Calculated properties

When AgBa<sub>3</sub>S<sub>9</sub>U<sub>2</sub> (P3m1) is calculated with r²SCAN+rVV10, the theoretical band gap is 0.62 eV.
We ran r²SCAN on Nb6PtSb (Pm-3) and found that its elastic constant (C44) is 55.7 GPa.
When niobium on the tin site in CdPSbSn (Cc) is calculated with DD-RSH-CAM, the transition level above valence band (+1/0) is 0.02 eV and the transition level below conduction band (+1/0) is 0.56 eV.
We ran G₀W₀@r²SCAN, plus r²SCAN's shift by spin-orbit coupling on Ba<sub>2</sub>O<sub>8</sub>V<sub>2</sub>Zn (P2<sub>1</sub>/c) (r²SCAN-relaxed geometry) and found that its theoretical band gap is 5.72 eV.